rSCAN run on γ-CsPbI₃ finished: computed Eg (direct) = 2.863 eV
LDA run on Ca₂Ni₃CuSnSi (space group P3m1, #156) finished: average DOS within approximately ±0.2 eV of the Fermi level = 0.525 states/eV per atom
GW (G0W0 from r2SCAN) run on CCl3F3Ge (space group C2/m) finished: computed band gap Eg = 8.74 eV
PBEsol run on Ge2Si3 (space group Imma), -2% biaxial strain in the (010) plane finished: mean atomic volume = 20.4 Å^3/atom